crystal & space group & system & theory & remark & result \\
\hline
titanium carbide (TiC) & Fm-3m & vacancy-mediated Sb diffusion, Ti-substitutional, in a pair with V_Ti, rich limits at Δμi = 0 or zero vacancy formation energy, whichever is reached first, without other compounds & optB86b-vdW on r²SCAN geometries & the same calculation in r2SCAN missed its lab check; a lower path may be missing; diffusion in real samples may be far faster & activation energy for diffusion including vacancy formation in the titanium-rich limit 8.62 eV; activation energy for diffusion including vacancy formation in the carbon-rich limit 7.76 eV \\
divanadium nitride (V2N) & P-31m & vacancy-mediated Ga diffusion, at a V lattice site with a paired V vacancy, rich limits bounded by the pure elements or by spontaneously forming vacancies, no competing compounds included & PBEsol on r²SCAN geometries & the same calculation in r2SCAN missed its lab check; diffusion in real samples may be far faster & activation energy for diffusion including vacancy formation in the vanadium-rich limit 5.49 eV; activation energy for diffusion including vacancy formation in the nitrogen-rich limit 3.80 eV \\
molybdenum monocarbide (MoC) & P-6m2 & vacancy-mediated Mg diffusion, Mo-substitutional, in a pair with V_Mo, rich limits at Δμi = 0 or zero vacancy formation energy, whichever is reached first, without other compounds & optB86b-vdW on r²SCAN geometries & the same calculation in r2SCAN missed its lab check; diffusion in real samples may be far faster & activation energy for diffusion including vacancy formation in the molybdenum-rich limit 8.48 eV; activation energy for diffusion including vacancy formation in the carbon-rich limit 8.03 eV \\
titanium disilicide (TiSi2) & Cmcm & vacancy-mediated Li diffusion, on the Si site, paired with a V_Si, axes a < c < b, rich limits from the pure elements or spontaneous vacancy formation, competing phases ignored & r²SCAN & this method missed its lab check; diffusion in real samples may be far faster & activation energy for diffusion including vacancy formation in the titanium-rich limit 1.12 eV; activation energy for diffusion including vacancy formation in the silicon-rich limit 1.83 eV \\
NiSi2 & Fm-3m & Au migration by the vacancy mechanism, on Si's site, paired with a vacancy of Si, rich limits set by the pure elements or spontaneous vacancies, ignoring other compounds & r²SCAN & this method missed its lab check; diffusion in real samples may be far faster & activation energy for diffusion including vacancy formation in the nickel-rich limit 1.61 eV; activation energy for diffusion including vacancy formation in the silicon-rich limit 1.78 eV \\
ScAl & Pm-3m & Sn migration by the vacancy mechanism, starting from Sn on Sc's site and a vacancy of Sc, whose lowest pair has Sn moved to Al's site, rich limits set by the pure elements or spontaneous vacancies, ignoring other compounds & PBEsol on r²SCAN geometries & the same calculation in r2SCAN missed its lab check; the whole cell distorts, so it may depend on the cell's size; may not be converged with the cell's size; an upper bound; diffusion in real samples may be far faster & activation energy for diffusion including vacancy formation in the scandium-rich limit 2.28 eV; activation energy for diffusion including vacancy formation in the aluminum-rich limit 1.35 eV \\
Al3Ni2 & P-3m1 & vacancy-mediated Na diffusion, Al-substitutional, in a pair with V_Al, rich limits at Δμi = 0 or zero vacancy formation energy, whichever is reached first, without other compounds & optB86b-vdW on r²SCAN geometries & the same calculation in r2SCAN missed its lab check; an upper bound; diffusion in real samples may be far faster & activation energy for diffusion including vacancy formation in the nickel-rich limit 2.52 eV; activation energy for diffusion including vacancy formation in the aluminum-rich limit 3.55 eV \\
tantalum disilicide (TaSi2) & P6222 & vacancy-mediated Sc diffusion, Ta-substitutional, in a pair with V_Ta, rich limits at Δμi = 0 or zero vacancy formation energy, whichever is reached first, without other compounds & PBEsol on r²SCAN geometries & the same calculation in r2SCAN missed its lab check; an upper bound; diffusion in real samples may be far faster & activation energy for diffusion including vacancy formation in the tantalum-rich limit 8.91 eV; activation energy for diffusion including vacancy formation in the silicon-rich limit 7.17 eV \\
titanium monosilicide (TiSi) & Pnma & vacancy-mediated Ru diffusion, substituting for Ti, with an Ti vacancy partner, cell setting b < c < a, rich conditions bounded by the elemental phases or by spontaneous vacancy formation, other compounds neglected & RPBE on r²SCAN geometries & the same calculation in r2SCAN missed its lab check; diffusion in real samples may be far faster & activation energy for diffusion including vacancy formation in the titanium-rich limit 5.71 eV; activation energy for diffusion including vacancy formation in the silicon-rich limit 4.23 eV \\
Ti2N & P42/mnm & Bi migration by the vacancy mechanism, on Ti's site, paired with a vacancy of Ti, rich limits set by the pure elements or spontaneous vacancies, ignoring other compounds & optB86b-vdW on r²SCAN geometries & the same calculation in r2SCAN missed its lab check; diffusion in real samples may be far faster & activation energy for diffusion including vacancy formation in the titanium-rich limit 4.00 eV; activation energy for diffusion including vacancy formation in the nitrogen-rich limit 1.83 eV \\
titanium diboride (TiB2) & P6/mmm & vacancy-mediated Mg diffusion, Ti-substitutional, in a pair with V_Ti, rich limits at Δμi = 0 or zero vacancy formation energy, whichever is reached first, without other compounds & RPBE on r²SCAN geometries & the same calculation in r2SCAN missed its lab check; may not be converged with the cell's size; diffusion in real samples may be far faster & activation energy for diffusion including vacancy formation in the titanium-rich limit 10.52 eV; activation energy for diffusion including vacancy formation in the boron-rich limit 7.42 eV \\
Ru2Al3 & I4/mmm & Be migration by the vacancy mechanism, on Ru's site, paired with a vacancy of Ru, rich limits set by the pure elements or spontaneous vacancies, ignoring other compounds & r²SCAN & this method missed its lab check; diffusion in real samples may be far faster & activation energy for diffusion including vacancy formation in the ruthenium-rich limit 5.50 eV; activation energy for diffusion including vacancy formation in the aluminum-rich limit 3.59 eV \\
TaTiN2 & I41/amd & vacancy-mediated Pd diffusion, atomically ordered alloy, impurity substituting for nitrogen and paired with a vacant nitrogen site & RPBE on r²SCAN geometries & the same calculation in r2SCAN missed its lab check; diffusion in real samples may be far faster & Q with thermal equilibrium vacancies (relative to N2) 3.72 eV \\
hafnium diboride (HfB2) & P6/mmm & vacancy-mediated Sc diffusion, Hf-substitutional, in a pair with V_Hf, rich limits at Δμi = 0 or zero vacancy formation energy, whichever is reached first, without other compounds & PBEsol on r²SCAN geometries & the same calculation in r2SCAN missed its lab check; may not be converged with the cell's size; diffusion in real samples may be far faster & activation energy for diffusion including vacancy formation in the hafnium-rich limit 11.85 eV; activation energy for diffusion including vacancy formation in the boron-rich limit 8.61 eV \\
niobium nitride (NbN) & P-6m2 & vacancy-mediated Ga diffusion, Nb-substitutional, in a pair with V_Nb, rich limits at Δμi = 0 or zero vacancy formation energy, whichever is reached first, without other compounds & RPBE on r²SCAN geometries & the same calculation in r2SCAN missed its lab check; diffusion in real samples may be far faster & activation energy for diffusion including vacancy formation in the niobium-rich limit 5.18 eV; activation energy for diffusion including vacancy formation in the nitrogen-rich limit 3.27 eV \\
AlTa2C & P63/mmc & vacancy-mediated Na diffusion, substituting for Al, as a complex with a vacant Al site & optB86b-vdW on r²SCAN geometries & the same calculation in r2SCAN missed its lab check; diffusion in real samples may be far faster & diffusion activation energy at the equilibrium vacancy concentration, bulk Al reference 3.86 eV \\
Pd2Si & P-62m & Os migration by the vacancy mechanism, on Pd's site, paired with a vacancy of Pd, rich limits set by the pure elements or spontaneous vacancies, ignoring other compounds & RPBE on r²SCAN geometries & the same calculation in r2SCAN missed its lab check; diffusion in real samples may be far faster & activation energy for diffusion including vacancy formation in the palladium-rich limit 2.74 eV; activation energy for diffusion including vacancy formation in the silicon-rich limit 1.75 eV \\
HfN & Fm-3m & Cd migration by the vacancy mechanism, on Hf's site, paired with a vacancy of Hf, rich limits set by the pure elements or spontaneous vacancies, ignoring other compounds & r²SCAN & this method missed its lab check; diffusion in real samples may be far faster & activation energy for diffusion including vacancy formation in the hafnium-rich limit 5.21 eV; activation energy for diffusion including vacancy formation in the nitrogen-rich limit 4.32 eV \\
niobium disilicide (NbSi2) & P6222 & vacancy-mediated Sc diffusion, Nb-substitutional, in a pair with V_Nb, rich limits at Δμi = 0 or zero vacancy formation energy, whichever is reached first, without other compounds & PBEsol on r²SCAN geometries & the same calculation in r2SCAN missed its lab check; an upper bound; diffusion in real samples may be far faster & activation energy for diffusion including vacancy formation in the niobium-rich limit 8.75 eV; activation energy for diffusion including vacancy formation in the silicon-rich limit 6.78 eV \\
Au & Fm-3m & La migration by the vacancy mechanism, on Au's site, paired with a vacancy of Au & r²SCAN & this method missed its lab check on differences between solutes & Q with thermal equilibrium vacancies 0.41 eV; Ea for diffusion at constant cv -0.02 eV \\
copper dialuminide (CuAl2) & I4/mcm & vacancy-mediated Ca diffusion, Al-substitutional, in a pair with V_Al, rich limits at Δμi = 0 or zero vacancy formation energy, whichever is reached first, without other compounds & PBEsol on r²SCAN geometries & the same calculation in r2SCAN missed its lab check; an upper bound; diffusion in real samples may be far faster & activation energy for diffusion including vacancy formation in the copper-rich limit 1.72 eV; activation energy for diffusion including vacancy formation in the aluminum-rich limit 1.98 eV \\
RuAl & Pm-3m & Nb migration by the vacancy mechanism, on Al's site, paired with a vacancy of Al, rich limits set by the pure elements or spontaneous vacancies, ignoring other compounds & r²SCAN & this method missed its lab check; the vacancy wasn't relaxed in its final electronic state; diffusion in real samples may be far faster & activation energy for diffusion including vacancy formation in the ruthenium-rich limit 6.25 eV; activation energy for diffusion including vacancy formation in the aluminum-rich limit 7.68 eV \\
Nb2N & P-31m & Rh migration by the vacancy mechanism, on Nb's site, paired with a vacancy of Nb, rich limits set by the pure elements or spontaneous vacancies, ignoring other compounds & r²SCAN & this method missed its lab check; diffusion in real samples may be far faster & activation energy for diffusion including vacancy formation in the niobium-rich limit 5.43 eV; activation energy for diffusion including vacancy formation in the nitrogen-rich limit 3.85 eV \\
AlTiN2 & I41/amd & vacancy-mediated Ga diffusion, atomically ordered alloy, impurity substituting for nitrogen and paired with a vacant nitrogen site & r²SCAN & this method missed its lab check; diffusion in real samples may be far faster & Q with thermal equilibrium vacancies (relative to N2) 6.99 eV \\
Ti2CN & I41/amd & vacancy-mediated Pd diffusion, atomically ordered alloy, impurity substituting for titanium and paired with a vacant titanium site & optB86b-vdW on r²SCAN geometries & the same calculation in r2SCAN missed its lab check; diffusion in real samples may be far faster & diffusion activation energy at the equilibrium vacancy concentration, bulk Ti reference 9.29 eV \\
HfC & Fm-3m & Os migration by the vacancy mechanism, on Hf's site, paired with a vacancy of Hf, rich limits set by the pure elements or spontaneous vacancies, ignoring other compounds & PBEsol on r²SCAN geometries & the same calculation in r2SCAN missed its lab check; a lower path may be missing; diffusion in real samples may be far faster & activation energy for diffusion including vacancy formation in the hafnium-rich limit 12.38 eV; activation energy for diffusion including vacancy formation in the carbon-rich limit 11.17 eV \\
TaN & P-6m2 & K migration by the vacancy mechanism, on Ta's site, paired with a vacancy of Ta, rich limits set by the pure elements or spontaneous vacancies, ignoring other compounds & optB86b-vdW on r²SCAN geometries & the same calculation in r2SCAN missed its lab check; a structure wasn't relaxed in its final electronic state; diffusion in real samples may be far faster & activation energy for diffusion including vacancy formation in the tantalum-rich limit 6.40 eV; activation energy for diffusion including vacancy formation in the nitrogen-rich limit 3.73 eV \\
Ti3SiC2 & P63/mmc & Ag migration by the vacancy mechanism, on Si's site, paired with a vacancy of Si & PBEsol on r²SCAN geometries & the same calculation in r2SCAN missed its lab check; diffusion in real samples may be far faster & diffusion activation energy at the equilibrium vacancy concentration, bulk Si reference 3.20 eV \\
vanadium aluminum carbide (V2AlC) & P63/mmc & vacancy-mediated Bi diffusion, substituting for Al, as a complex with a vacant Al site & PBEsol on r²SCAN geometries & the same calculation in r2SCAN missed its lab check; may not be converged with the cell's size; diffusion in real samples may be far faster & diffusion activation energy at the equilibrium vacancy concentration, bulk Al reference 3.20 eV \\
cobalt disilicide (CoSi2) & Fm-3m & vacancy-mediated Ir diffusion, from Ir_Si plus V_Si, ground-state pair has Ir moved to the Co sublattice, rich-limit chemical potentials from the elements or vanishing vacancy formation energy, competing compounds neglected & PBEsol on r²SCAN geometries & the same calculation in r2SCAN missed its lab check; an upper bound; a lower path may be missing; diffusion in real samples may be far faster & activation energy for diffusion including vacancy formation in the cobalt-rich limit 3.37 eV; activation energy for diffusion including vacancy formation in the silicon-rich limit 4.24 eV \\
zirconium disilicide (ZrSi2) & Cmcm & vacancy-mediated La diffusion, Si-site substitution with a V_Si partner, c < a < b setting, rich conditions bounded by elemental references or zero vacancy formation energy, other phases neglected & PBEsol on r²SCAN geometries & the same calculation in r2SCAN missed its lab check; diffusion in real samples may be far faster & activation energy for diffusion including vacancy formation in the zirconium-rich limit -0.40 eV; activation energy for diffusion including vacancy formation in the silicon-rich limit 0.74 eV \\
zirconium carbide (ZrC) & Fm-3m & vacancy-mediated Pd diffusion, C-substitutional, in a pair with V_C, rich limits at Δμi = 0 or zero vacancy formation energy, whichever is reached first, without other compounds & RPBE on r²SCAN geometries & the same calculation in r2SCAN missed its lab check; diffusion in real samples may be far faster & activation energy for diffusion including vacancy formation in the zirconium-rich limit 2.76 eV; activation energy for diffusion including vacancy formation in the carbon-rich limit 3.64 eV \\